Crystal & Symmetry & System & Theory & Remark & Result \\
\hline
Ru$_3$Ta$_5$ & P4/mmm & Hf-on-Ta substitution (site 3 of 3), substitution level 1/20 & r2SCAN+SOC & - & average DOS within approximately ±0.4 eV of the Fermi level 0.842 states/eV per atom \\
RhIr$_3$ & Pm$\bar{3}$m & (1 1 1) face, 13.2 Å thick & PBEsol & - & surface energy per unit area 2.6 J/m2 \\
LiAuP2 & C2/m & Sb substituting for P, 8.33% Sb & PBEsol & - & calculated electronic gap between occupied and empty levels 0.000 eV \\
PtNi3Si4 & P21/m & (010) surface, 5.1 Å film & r2SCAN & - & surface energy per unit area 1.8 J/m2 \\
Mg4Pd5Au4 & C2/m & - & TM & doubtful: it includes the strain energy of another functional's geometry & formation enthalpy -0.5 eV per atom \\
Ir$_3$Sc$_4$ & R$\bar{3}$m & - & rev-vdW-DF2 & doubtful: it includes the strain energy of another functional's geometry & formation enthalpy -0.9 eV per atom \\
MnScSi & Pnma & - & HSE06 & - & magnetic moment 1.3 μB per atom \\
Sb$_4$S$_2$SeTe$_3$ & Cm & sheet, 2 layers thick & HSE06+D3(BJ) & - & electron effective mass 0.15 m0 \\
In6Al7 & R-3m & Pb substituting for In (16-fold site), 1 in 24 & r2SCAN & - & ⟨d$_{NN}$⟩ (dopant site, 16-fold coordination) 3.380 Å; lattice volume change on a per-atom basis 0.727 % \\
GaAu$_6$Mg$_5$ & C2/m & - & HSE06 & doubtful & average DOS within approximately ±0.4 eV of the Fermi level 0.266 states/eV per atom \\
Cr2GaSe4 & Fd-3m & - & LDA & - & average DOS within approximately ±0.4 eV of the Fermi level 0.376 states/eV per atom; electron spin polarization in an energy window around E$_F$ 36.63 %; largest atomic spin magnetic moment 3.143 Bohr magnetons \\
InZr$_2$ & C2/m & (0 0 1) face, 20.7 Å thick & optB88-vdW & - & WF 3.9 eV \\
CaBa$_5$Si$_{12}$ & C2/m & two widely spaced dopants & PBEsol & - & average DOS within approximately ±0.4 eV of the Fermi level 0.531 states/eV per atom \\
Ga$_4$InPt$_3$Ca$_2$ & P$\bar{4}$m2 & - & SCAN+rVV10 & - & average DOS within approximately ±0.4 eV of the Fermi level 0.426 states/eV per atom \\
Ti$_3$MgC & Pm$\bar{3}$m & neutral Mg-on-Ti antisite, 40 atoms/cell & OFR2 & - & average DOS within approximately ±0.4 eV of the Fermi level 0.637 states/eV per atom \\
MgHgO2 & R-3m & Ca substituting for Mg, 1 in 13 & PBEsol & - & energy of substitution -0.6 eV \\
TiCoSn & P63/mmc & - & r2SCAN & - & unit-cell edge length a 4.405 Å; c-axis length 5.488 Å; crystallographic density D$_x$ 8.122 g/cm³; mean NN distance 2.610 Å; shortest nearest-neighbor distance 2.543 Å \\
SnTiBa$_2$O$_6$ & Fm$\bar{3}$m & neutral Ba vacancy defect, 30 atoms/cell & SCAN & doubtful & net spin magnetic moment per cell 1.992 Bohr magnetons \\
Sb$_3$Se$_4$ & R$\bar{3}$m & - & optB86b-vdW & - & average DOS within approximately ±0.2 eV of the Fermi level 0.421 states/eV per atom \\
AlPd$_2$Zr$_3$ & P4/mmm & - & PBEsol & - & average DOS within approximately ±0.2 eV of the Fermi level 0.845 states/eV per atom; G$_H$ 49.73 GPa; aggregate Young's modulus Y (VRH) 132.7 GPa; elastic modulus C$_{11}$ 170.6 GPa; elastic modulus C$_{12}$ 97.34 GPa; elastic modulus C$_{13}$ 117.7 GPa \\
In$_3$CuPd$_2$La$_3$ & P31m & neutral Cu-on-In antisite, 27 atoms per supercell, pure elements as reference & PET-OMAD-S (machine-learned potential) & - & defect formation enthalpy ΔH$_f$ 1.1 eV \\
AlPd$_3$PtNi$_3$ & C2/c & - & r2SCAN & - & electron spin polarization in an energy window around E$_F$ -54.78 %; largest atomic spin magnetic moment 0.792 Bohr magnetons; enthalpy of mixing ΔH$_{mix}$ from the I4/mmm end members Pt$_4$Pd$_3$Al and Ni$_4$Pd$_3$Al -15.29 meV/atom \\
CuPt$_8$ & I4/mmm & neutral H at an interstitial site, Pt-rich environment, 27 atoms per supercell & SG4 & doubtful: it includes the strain energy of another functional's geometry & defect formation enthalpy ΔH$_f$ 0.3 eV \\
InZn$_2$Hf$_3$ & P4/mmm & (1 0 1) face, 11.7 Å thick & r2SCAN+rVV10 & - & WF 4.1 eV \\
Al$_2$Ga$_3$As$_2$Sb$_3$ & I$\bar{4}$m2 & (1 0 0) face, 8.4 Å thick & HLE17 & doubtful: the cells may differ in a second way, such as a distortion that only some of them made, so their differences needn't come from the stated change & electron affinity (EA) 4.8 eV \\
MnTiO$_4$ & P2$_1$/c & neutral O vacancy defect (next to 2 Mn and 1 Ti), 36 atoms per supercell, pure elements as reference & PBEsol & - & defect formation enthalpy ΔH$_f$ 3.0 eV \\
Y2LuScO6 & P21/c & - & HSE06 & - & calculated band gap 6.0 eV \\
PdSr$_2$Ba & Cmcm & (0 0 1) face, 15.5 Å thick & HSE12s & - & WF 2.4 eV \\
In5AlP6 & Pm & - & HSE06 & - & atomic volume 25 Å³ per atom \\
Ta7Nb5 & Cmmm & - & r2SCAN+SOC & - & average DOS within approximately ±0.4 eV of the Fermi level 1.331 states/eV per atom \\
NiNaO$_2$ & Pmmn & (1 0 0) face, 7.0 Å thick & r2SCAN+rVV10 & - & magnetic moment 0.4 μB per atom \\
FrCu3S2 & P-3m1 & neutral S-on-Cu antisite, 36-atom cell & r2SCAN+D3(BJ)-ATM & doubtful & net spin magnetic moment per cell 0.484 Bohr magnetons; largest atomic spin magnetic moment 0.073 Bohr magnetons \\